{"formula": "δ-titanium(III) nitride", "case": "(001) slab, d_slab = 6.3 Å", "xc": "PET-MAD-S 1.6 (machine-learned potential)", "γ_surf [J/m²]": 1.32}